DFT results

compound, space group, functional, magnetic moment [μB/atom]
FeAlGe, P42/mmc, r2SCAN, 0.00
CaRuF6, R-3, r2SCAN, 0.25
Rb2Np2SnSe6, C2/m, r2SCAN+rVV10, 0.00
K2Mo(BO3)2, P-1, r2SCAN+U, 0.00
Cs4NaHg3F12, Im-3m, r2SCAN, 0.05
FeHf4S8, C2/m, r2SCAN, 0.00
K3Mg2US6, C2/m, r2SCAN, 0.08
TiNi2Rh, P4/mmm, r2SCAN, 0.18
Ti3PtO, Cmcm, r2SCAN, 0.00
GdBi2O4At, P4/mmm, r2SCAN, 0.00
FeCo3, C2/m, r2SCAN, 2.15
NaMnBr2Cl, Cmcm, r2SCAN+U+rVV10, 0.00
AgPt(PO4)2, P-1, r2SCAN, 0.08
Ba2PuTcO6, Fm-3m, r2SCAN, 0.00
Rb2NaNbOF5, I4mm, r2SCAN, 0.00
Ca6ZnAl2, Immm, r2SCAN, 0.01